According to PBE, Sc2YN3 (space group Immm, no. 71) has a mean atomic volume of 13 Å³/atom.

According to PBE, Na4MgTe2Cl2 (space group I4/mmm, no. 139) (-2.25% strain along [110], no Poisson relaxation) (remark: doubtful) has an orientationally averaged electronic relative permittivity ε_r,∞ of 4.569.